{"formula": "AlGe4Mo4Si3", "sg": "Imm2", "xc": "DFT (PBEsol)", "cell volume per atom [Å³/atom]": 14}
{"formula": "Ge3IrSr(100) surface", "sg": "I4mm", "case": "film 11.1 angstroms in thickness", "xc": "DFT (PBEsol)", "E_surf [J m⁻²]": 1.0}
{"formula": "CuRhS4Si", "sg": "Imma", "case": "lead-on-rhodium substitution (Pb_Rh), site fraction 1/4", "xc": "mBEEF", "calculated largest Eg near the Fermi energy [eV]": 0.422, "calculated E_LUMO − E_HOMO [eV]": 0.000}
{"formula": "SrAu2SnS4", "sg": "I222", "case": "(010) surface, 11.4 Å film", "xc": "HSE06 hybrid DFT", "calculated lowest direct band-gap energy E_dir [eV]": 2.226}
{"formula": "BiCaPd", "case": "(100) thin film, ~11 Å thick, indexed on the ordered crystal's axes, outermost Bi replaced by Sb", "xc": "DFT (PBEsol)", "electronic density of states near the Fermi level (within about 0.2 eV) [states/eV per atom]": 0.417}
{"formula": "IrRu9", "sg": "P-6m2", "xc": "r2SCAN meta-GGA", "E_f [eV atom⁻¹]": 0.0}
{"formula": "STeY2", "sg": "R3m", "case": "phosphorus-on-tellurium substitution (P_Te), site fraction 1/13", "xc": "PET-OMAD-S (machine-learned potential)", "substitutional energy [eV]": 0.2}
{"formula": "Ag3In4Sn", "sg": "P3m1", "case": "Pb substituting for Sn, 1 in 4", "xc": "DFT (PBEsol)", "electronic density of states near the Fermi level (within about 0.4 eV) [states/eV per atom]": 0.366}
{"formula": "IrNiSi", "sg": "P4/nmm", "case": "(100) surface, 12.2 Å film", "xc": "r2SCAN+rVV10", "electronic density of states near the Fermi level (within about 0.2 eV) [states/eV per atom]": 0.765}
{"formula": "Ag10Au2AlSn3", "sg": "Pmm2", "case": "far pair", "xc": "HSE06 hybrid DFT", "remark": "doubtful: it includes the strain energy of another functional's geometry", "pair interaction energy (negative = attractive) [eV]": 0.162}
{"formula": "CsZnAs", "sg": "C2/m", "xc": "DFT (PBEsol)", "lowest q = 0 optical phonon frequency ν_opt (minus sign if imaginary) [1/cm]": 33.41}
{"formula": "CaP2N4", "sg": "Cc", "case": "Mo substituting for P (site 2 of 2), 1 in 8", "xc": "HSE06 hybrid DFT", "calculated largest Eg near the Fermi energy [eV]": 1.619, "calculated E_LUMO − E_HOMO [eV]": 1.619, "total spin moment per cell [μB]": 1}
{"formula": "HfZr2S3Se3", "sg": "R3", "case": "sheet, 2 layers", "xc": "HISS+SOC", "calculated lowest direct band-gap energy E_dir [eV]": 2.381, "directional harmonic mean hole mass ⟨1/mh*⟩⁻¹ [m₀]": 0.226}
{"formula": "HfNbPtS6", "sg": "P3m1", "case": "neutral S vacancy (site 3 of 6), 36-atom cell", "xc": "DFT-LDA", "electronic density of states near the Fermi level (within about 0.4 eV) [states/eV per atom]": 0.223}
{"formula": "ZrPd5In4", "sg": "P4/mmm", "case": "(101) surface, 13.0 Å film", "xc": "HSE06 hybrid DFT", "remark": "doubtful: it includes the strain energy of another functional's geometry", "E_surf [J m⁻²]": 1.4}
{"formula": "BiNbO4(101) surface", "sg": "I41/a", "case": "film 9.6 angstroms in thickness", "xc": "HSE12", "ionization energy [eV]": 6.9}
{"formula": "Co2Hf3Si4", "sg": "C2/m", "case": "neutral hafnium vacancy (V_Hf) (13-fold site), 27-atom supercell", "xc": "r2SCAN meta-GGA", "electronic density of states near the Fermi level (within about 0.4 eV) [states/eV per atom]": 0.502}
{"formula": "WC-type NNb", "sg": "P-6m2", "case": "cadmium-on-niobium substitution (Cd_Nb), site fraction 1/18", "xc": "r2SCAN meta-GGA", "electronic density of states near the Fermi level (within about 0.4 eV) [states/eV per atom]": 0.206}
{"formula": "Al2IrNi2RhTi2", "sg": "P-4m2", "xc": "r2SCAN meta-GGA", "lattice parameter a [angstrom]": 4.238, "cell length c [angstrom]": 5.986}
{"formula": "O6V2W", "sg": "P42/mnm", "case": "scandium-on-tungsten substitution (Sc_W), site fraction 1/4", "xc": "DFT (PBEsol)", "electronic density of states near the Fermi level (within about 0.4 eV) [states/eV per atom]": 0.498, "spin polarization near the Fermi level [%]": 64.13, "total spin moment per cell [μB]": 12.8, "maximum local spin moment [μB]": 1.291}
{"formula": "Bi4Cs3RbSn4", "sg": "Cm", "xc": "r2SCAN meta-GGA", "cell volume per atom [Å³/atom]": 43}
{"formula": "Co5Pd(11-20) surface", "sg": "P-3m1", "case": "film 7.6 angstroms in thickness", "xc": "DFT (PBEsol)", "E_surf [J m⁻²]": 2.4}
{"formula": "Ga2LaSc2(100) surface", "sg": "I4/mmm", "case": "film 8.8 angstroms in thickness", "xc": "rMS-RPBEl", "calculated band gap Eg [eV]": 0.0}
{"formula": "AlRh3Zn2", "sg": "Cmmm", "case": "neutral aluminum vacancy (V_Al), 36-atom supercell", "xc": "HSE06 hybrid DFT", "electronic density of states near the Fermi level (within about 0.4 eV) [states/eV per atom]": 0.340}